DFT results

PBEsol + spin-orbit coupling + Boltzmann transport run on fcc Ir(100) surface with an added Ir layer whose lattice sites are randomly filled to a coverage of 0.5 ML, mean of 2 samples, 118 Å² surface cell (remark: the same calculation in r2SCAN missed its lab check) finished: non-specularity 1 − p of electron scattering (0 if specular) = 0.834, slope of film resistivity versus inverse thickness per surface, thick-film limit = 6.41 μΩ cm nm
LAK + Boltzmann transport run on bcc Mo(110) with a flat, clean surface, primitive surface cell (remark: the same calculation in r2SCAN missed its lab check) finished: non-specularity 1 − p of electron scattering (0 if specular) = 0.089, one surface's contribution to (ρ − ρ0)d in a thick film, averaged over all current directions = 0.97 μΩ cm nm, excess resistivity × film thickness per surface, thick-film limit, for current flow along [001] = 1.28 μΩ cm nm, excess resistivity × film thickness per surface, thick-film limit, for current flow along [1-10] = 0.65 μΩ cm nm, drift-momentum loss fraction 1 − p on electron scattering, as calculated before relaxation (specular = 0) = 0.098, excess resistivity × film thickness per surface, thick-film limit, assuming completely diffuse surface scattering = 10.89 μΩ cm nm
LAK + Boltzmann transport run on CrB-type ZrAl(001) with a flat, clean surface, primitive surface cell (remark: the same calculation in r2SCAN missed its lab check on pure metals) finished: non-specularity 1 − p of electron scattering (0 if specular) = 0.052, one surface's contribution to (ρ − ρ0)d in a thick film, averaged over all current directions = 1.16 μΩ cm nm, excess resistivity × film thickness per surface, thick-film limit, for current flow along [100] = 0.36 μΩ cm nm, excess resistivity × film thickness per surface, thick-film limit, for current flow along [010] = 1.95 μΩ cm nm, drift-momentum loss fraction 1 − p on electron scattering, as calculated before relaxation (specular = 0) = 0.064, excess resistivity × film thickness per surface, thick-film limit, assuming completely diffuse surface scattering = 22.42 μΩ cm nm
LAK + Boltzmann transport run on ideal flat Rh-terminated RhAl(100) surface in the CsCl-type phase, free of adsorbates, primitive surface cell (remark: the same calculation in r2SCAN missed its lab check on pure metals) finished: non-specularity 1 − p of electron scattering (0 if specular) = 0.016, slope of film resistivity versus inverse thickness per surface, thick-film limit = 0.70 μΩ cm nm, drift-momentum loss fraction 1 − p on electron scattering, as calculated before relaxation (specular = 0) = 0.018, excess resistivity × film thickness per surface, thick-film limit, assuming completely diffuse surface scattering = 43.25 μΩ cm nm